DFT results

HSE06 predicts that a Zr dopant on an In site in w-InN (q = +1) has a distance between Zr and its 4 nearest N neighbours of 2.08 angstrom and a force constant k of the Zr–N stretch (4 nearest N atoms) of 10.3 eV/Å².